Simulation summary

TaNbS [P4/nmm, no. 129]; r2SCAN meta-GGA; Nb quadrupolar coupling constant C$_{Q}$ (absolute value) 6.72 MHz; frequency of the uppermost Nb NQR line 1.12 MHz; sulfur electric field gradient (V$_{zz}$) 1.69 ×10²¹ V/m²; S-site field-gradient asymmetry parameter 0.00; S quadrupolar coupling constant C$_{Q}$ (absolute value) 2.84 MHz; frequency of the uppermost S NQR line 1.42 MHz
CsK$_{2}$NpO$_{4}$ [C2/m, no. 12]; r2SCAN meta-GGA; computed smallest direct band-gap energy E$_{g}$,dir 1.02 eV; computed fundamental gap including spin–orbit effects 0.94 eV
Au7GaBi2 [P-4m2]; r2SCAN meta-GGA; formation energy 0.03 eV/atom
C$_{10}$H$_{10}$Cl$_{4}$OTi$_{2}$ [P2$_{1}$/c, no. 14]; r2SCAN+rVV10; mean Bader atomic volume of titanium 8.6 Å3; mean Bader atomic volume of hydrogen 6.6 Å3; mean Bader atomic volume of carbon 11.0 Å3; mean Bader atomic volume of oxygen 17.5 Å3; mean Bader atomic volume of chlorine 34.5 Å3